Compound; Space group; Case; Theory; Remark; Result
ordered SnCdSe1.5Te0.5; Pmmm, #47; ε_biax = +1.5% in the (001) plane; PET-OMAD-S (machine-learned potential); -; volume 26 Å³/atom
ordered K0.5Rb0.5MnF3; Fm-3m, #225; -; DFT-PBEsol; -; calculated band gap 2.5 eV
ZrCS; C2/m, #12; (001) in-plane biaxial strain of +2%, no out-of-plane cell relaxation; PET-OMat-S (machine-learned potential); -; "energy relative to the unstrained cell 10.19 meV/atom; mean in-plane stress, positive in tension 5.095 GPa"
BaAl2HfO6; R32, #155; -; DFT-HSE06; -; calculated smallest direct gap 4.739 eV
ZrNbF6; I4/mmm, #139; lattice parameters set to ZrVF6 values; r²SCAN+rVV10; doubtful; density of states within about 0.4 eV of the Fermi level 0.773 states/eV per atom
Y3V3Tl2C2; P-4m2, #115; -; PET-OMat-S (machine-learned potential); -; bulk modulus 84 GPa
TiNbCo4; F-43m, #216; ε_biax = +1.2% in the (111) plane; DFT (LDA); -; net moment 0.0 μB/atom
RuCu3; C2/m, #12; lattice parameters set to CoCu3 values; DFT-PBEsol; -; "mean distance to the nearest neighbour 2.456 Å; mean distance from the Ru site to its 12 nearest neighbours 2.510 Å"